First-principles data

r2SCAN with half a core hole predicts that an O atom (neighbours Ga at 1.82 Å (which has 4 O), Ga at 1.89 Å (5 O), In at 2.09 Å (5 O); 2.66 Å from the defect) at an O vacancy (charge 0; the missing O was bonded to 1 In, 2 Ga and 1 Zn; nearest metals Ga at 1.6 Å, In at 1.7 Å, Ga at 2.5 Å, Zn at 2.6 Å and In at 3.8 Å) in a-In–Ga–Zn–O with cation ratio In:Ga:Zn = 1:2:1 (broadening of 1 eV, energy axis shifted so the ZnO peak matches experiment) (remark: not checked against measurements; a learned potential made the glass) has an absolute height of the 1st of 3 peaks in the oxygen K-edge absorption spectrum of 1.00 Mb, an O K-edge XAS peak cross-section (peak 2 of 3) of 0.83 Mb and an O K-edge XANES peak cross-section (peak 3 of 3) of 1.04 Mb.

r2SCAN-D4//ωB97X-D3(BJ) gives gaseous Y(iPr-fmd)2 (name: bis(N,N'-diisopropylformamidinato)yttrium) (remark: not checked against measurements) an ionization energy without geometry relaxation of 4.49 eV and an adiabatic ionization energy of 4.05 eV.